tetragonal CuZn<sub>2</sub>GaTe<sub>4</sub> (space group #121)
functional: LDA
V/N: 27 Å³ per atom

orthorhombic YSc<sub>2</sub>InN<sub>4</sub> (space group #47), (010) biaxial strain, ε = +0.75%
functional: TM
strain energy per atom: 1.500 meV per atom
mean biaxial stress (tension positive): 2.822 GPa